DFT results

## CoSi₃₁ (No. 146), short dopant–dopant distance
r2SCAN results
remark: doubtful: the moment doesn't fit the electron count, so bands are partly filled on this k-mesh
M_tot per cell: 2.372 μ_B
largest atomic spin magnetic moment: 1.639 μ_B

## SrCu₂O₂ (No. 70)
r2SCAN results
computed largest spacing between adjacent energy levels near the Fermi level: 2.136 eV
computed E_LUMO − E_HOMO: 2.136 eV
observed: SrCu2O2 (I41/amd): band gap 3.3 eV (298 K)

## Ti₆Ge₂Si (No. 157), neutral titanium-on-germanium antisite defect (TiGe), pure-element reservoirs, 54-atom supercell
WC results
remark: doubtful: it includes the strain energy of another functional's geometry
formation enthalpy: 3.19 eV

## ScAu₂AgGa₂ (No. 164)
r²SCAN+SOC results
density of electronic states g(E) within roughly 0.4 eV on either side of the Fermi level: 0.425 states/eV per atom